formula; symmetry; case; method; surface energy σ [J m⁻²]
anti-CdI2-type Ti2O; P-3m1; (01-11) surface; PBEsol; 1.78
(101)-oriented MgSnO2(OH)2 surface; Pm; -; r²SCAN+rVV10; 1.16
TbYB4; P6/mmm; (20-21) surface; r²SCAN+rVV10; 2.41
(100)-oriented Al4Sb3As surface; P-43m; -; r²SCAN+rVV10; 1.02